First-principles data

According to r2SCAN+U+rVV10, V3IBr7 (space group Cm) has a calculated direct band gap of 0.30 eV and a calculated Eg (with SOC) of 0.28 eV.

According to HSE, the (0 0 1) face of angelellite (Fe4O11As2) (O termination above Fe, from the bulk band edges) has a valence band maximum below the vacuum level of 7.70 eV.

According to HSE, Ti on Nb's site in RbNbO3 (space group P4mm) (remark: further charges may be stable) has a (+/0) charge transition level above the VBM of 0.01 eV, a (+/0) charge transition level below the CBM of 3.05 eV, a (0/-) charge transition level above the VBM of 0.47 eV and a (0/-) charge transition level below the CBM of 2.59 eV.

According to r²SCAN, As interstitial migration in lithium tantalate (space group R3c) (rhombohedral, q=+3) has a migration barrier in all three dimensions of 2.96 eV.

According to r2SCAN with HSE06 band edges, the F_{O} defect in Bi2Si3O9 (space group P63/m) (site 12i at 0.08 0.66 0.61, in the growth that favours it most) (remark: further charges may be stable) has a formation energy with the Fermi level at midgap of 0.70 eV.

According to r2SCAN with HSE06 band edges, vanadium incorporated on the Ir sublattice in iridium(III) sulfide (space group Pbcn) has a ZPL energy for electron capture by the 0 charge state of 0.90 eV, a dFC (electron capture, initial charge state 0) of 0.33 eV, an average phonon energy for electron capture in charge state 0 of 28 meV, a Huang–Rhys factor S (lower bound, electron capture, q = 0) of 11.7, a classical CC-diagram barrier to nonradiative electron trapping by a defect of charge 0 of 0.25 eV and a PL peak position for radiative electron capture by the 0 charge state of 0.57 eV.

According to r2SCAN+rVV10, BiAuCaSr (3 3 1) (space group F-43m) (a half layer of Au termination above Sr, from the bulk band edges) has an EA of 2.60 eV.

At the HSE level, AuAgP3 (0 0 1) (space group C2/m) (a half layer of Ag termination above P, from the bulk band edges) shows an EA of 4.50 eV.

According to HSE, the (210) surface of Zn2Ti3O8 (space group P4332) (ending in O over Zn and TiO3, from the bulk band edges) has a valence band maximum below the vacuum level of 8.43 eV.

According to HSE, the Mg_{i} defect in monoclinic zirconia (space group P21/c) (remark: further charges may be stable) has a zero-phonon energy for hole capture at a centre of charge +1 of 4.72 eV, a lattice relaxation energy for hole capture by the +1 charge state of 0.91 eV, an average vibrational quantum for hole capture by a center of charge +1 of 69 meV, a lower limit on the Huang–Rhys factor for hole capture by a center of charge +1 of 13.1, a classical nonradiative hole-trapping barrier (defect charge +1 before capture) of 4.01 eV and a free-to-bound emission peak (radiative hole capture, initial q = +1) of 3.82 eV.

At the HSE level, the O_{N}–Ge_{Ga} pair in gallium nitride shows a complex binding energy (Ge_{Ga} (q = +1) + O_{N} (q = +1) → (Ge_{Ga}-O_{N}) (q = +2), positive = bound) of -0.85 eV and a complex binding energy (Ge_{Ga} (q = +1) + O_{N} (q = +1) + 2 e⁻ → (Ge_{Ga}-O_{N}) (q = 0), positive = bound) of 0.32 eV.

According to r2SCAN+rVV10 with HSE06 band edges, the O_{P} defect in Sr5P8 (space group C2/m) (site 4i at 0.29 0 0.74) has a PL band width W(300 K) for electron capture by the 0 state of 0.38 eV.